DFT results

With PBEsol, we obtain for Hf2ZrTiO8 [P-42m] (+1.2% biaxial strain in the (001) plane) (remark: doubtful) a conduction-band effective mass of 2.58 m_e.
With CHGNet 0.3.0 (machine-learned potential), we obtain for Ti3B2Si [P6_3/mmc] (-0.8% biaxial strain in the (0001) plane) an E(ε) − E(0) of 0.931 meV/atom and a mean in-plane stress σ_∥ (positive = tensile) of -1.673 GPa.